DFT results

Q: What does r2SCAN meta-GGA give for an O atom (bonded to 2 In and 2 Zn; 2.34 Å from the defect) at interstitial H (charge -1; as H on metal; nearest metals Zn at 1.8 Å, In at 2.0 Å, In at 2.4 Å, Ga at 2.7 Å and Ga at 2.7 Å) in amorphous InGaZnO4 (cooled at 3 K/ps) (remark: such values missed their lab check; a learned potential made the glass; usually not the lowest form at this charge)?
A: The ¹⁷O quadrupole coupling constant (C_Q) is 2.46 MHz and the asymmetry ηQ of the quadrupole coupling tensor is 0.85.